Computed values

Formula  System  Functional  Result
gaseous BH(NEtMe)  name: (ethylmethylamido)hydridoboron  ωB97M-V without VV10//ωB97X-D3(BJ)  net dipole moment 2.42 D
single gas-phase pair of neutral Pd and La atoms  lowest electronic state found, positive if the La end is positive  scalar-relativistic r2SCAN  dipole moment with the atoms 0.8 Å apart -0.06 D; dipole moment with the atoms 0.9 Å apart 2.92 D; dipole moment with the atoms 1 Å apart 1.51 D; dipole moment with the atoms 1.1 Å apart 4.03 D; dipole moment with the atoms 1.2 Å apart 5.38 D; dipole moment with the atoms 1.3 Å apart 6.10 D
single gas-phase pair of neutral S and Ga atoms  lowest electronic state found, positive if the Ga end is positive  scalar-relativistic r2SCAN  dipole moment with the atoms 0.5 Å apart -2.01 D; dipole moment with the atoms 0.6 Å apart -3.08 D; dipole moment with the atoms 0.7 Å apart 0.29 D; dipole moment with the atoms 0.8 Å apart -0.10 D; dipole moment with the atoms 0.9 Å apart -0.19 D; dipole moment with the atoms 1 Å apart -0.15 D
gaseous Ti(OH)(OMe)3  -  PBE0-D3(BJ)  permanent electric dipole moment 2.09 D; E(HOMO) -7.87 eV; calculated HOMO–LUMO gap 7.12 eV; zero point energy 361.2 kJ/mol; standard entropy S° at 298 K 497 J/(mol K); calculated harmonic wavenumber of the strongest IR absorption band 1192 cm⁻¹
single gas-phase pair of neutral Cd and Bi atoms  lowest electronic state found, positive if the Bi end is positive  scalar-relativistic r2SCAN  dipole moment with the atoms 1.5 Å apart -0.39 D; dipole moment with the atoms 1.6 Å apart -0.75 D; dipole moment with the atoms 1.8 Å apart -1.37 D; dipole moment with the atoms 2 Å apart -1.89 D; dipole moment with the atoms 2.2 Å apart -2.31 D; dipole moment with the atoms 2.4 Å apart -2.64 D
gaseous ScCp2(OtBu)  -  PBE0-D3(BJ)  permanent electric dipole moment 0.18 D; E(HOMO) -5.97 eV; calculated HOMO–LUMO gap 4.72 eV; zero point energy 770.9 kJ/mol; standard entropy S° at 298 K 550 J/(mol K); calculated harmonic wavenumber of the strongest IR absorption band 1246 cm⁻¹
single gas-phase pair of neutral N and V atoms  lowest electronic state found, positive if the V end is positive  scalar-relativistic r2SCAN  dipole moment with the atoms 0.1 Å apart 4.26 D; dipole moment with the atoms 0.125 Å apart 4.17 D; dipole moment with the atoms 0.15 Å apart 3.99 D; dipole moment with the atoms 0.2 Å apart 3.52 D; dipole moment with the atoms 0.25 Å apart 2.86 D; dipole moment with the atoms 0.3 Å apart 1.87 D
an isolated pair of neutral Al and Hg atoms  lowest electronic state found, positive if the Hg end is positive  scalar-relativistic r2SCAN  dipole moment with the atoms 0.6 Å apart 1.55 D; dipole moment with the atoms 0.7 Å apart 2.53 D; dipole moment with the atoms 0.8 Å apart 2.76 D; dipole moment with the atoms 0.9 Å apart 1.96 D; dipole moment with the atoms 1 Å apart 0.18 D; dipole moment with the atoms 1.1 Å apart -0.34 D
single gas-phase pair of neutral H and Sc atoms  lowest electronic state found, positive if the Sc end is positive  scalar-relativistic r2SCAN  dipole moment with the atoms 1.2 Å apart 0.99 D; dipole moment with the atoms 1.3 Å apart 0.98 D; dipole moment with the atoms 1.4 Å apart 1.81 D
gaseous ZnEt2(NMe3)  -  PBE0-D3(BJ)  permanent electric dipole moment 3.57 D; E(HOMO) -5.94 eV; calculated HOMO–LUMO gap 5.56 eV; zero point energy 658.3 kJ/mol; standard entropy S° at 298 K 504 J/(mol K); calculated harmonic wavenumber of the strongest IR absorption band 2986 cm⁻¹
gaseous GeHMeCl  name: chlorohydrido(methyl)germanium  ωB97M-V without VV10//ωB97X-D3(BJ)  net dipole moment 2.46 D
gaseous Mo(PhEt)  name: (ethylbenzene)molybdenum  ωB97M-V without VV10//ωB97X-D3(BJ)  net dipole moment 2.97 D